Crystal; Symmetry; Case; Theory; Remark; Result
Ag2BaCaP2; P-3m1; n-type conduction; r²SCAN+SOC; The undoped crystal's own electrons and holes change the coefficient by 10 μV/K or more up to 10¹⁸ per cm³ at 300 K, up to 10¹⁹ at 600 K and up to 10²⁰ at 900 K, and the second set's often at heavier doping and lower temperature too. Those values, of which some even have their sign reversed, hang on the gap, and on giving electrons and holes the same relaxation time. r2SCAN usually makes a gap too narrow. HSE06 gives these bands a gap of 0.56 eV; "thermoelectric power (TEP) at 600 K with doping of 1e+18 per cubic centimetre 100 uV/K; thermoelectric power (TEP) at 600 K with doping of 1e+19 per cubic centimetre -190 uV/K; thermoelectric power (TEP) at 600 K with doping of 1e+20 per cubic centimetre -261 uV/K; thermoelectric power (TEP) at 600 K with doping of 1e+21 per cubic centimetre -103 uV/K"
Zr2Pd2InBi; I-42d; -; HSE06+SOC; -; "number density of carriers of each sign without doping at 300 K 8e+14 per cm³; number density of carriers of each sign without doping at 600 K 6e+17 per cm³; number density of carriers of each sign without doping at 900 K 7.4e+18 per cm³"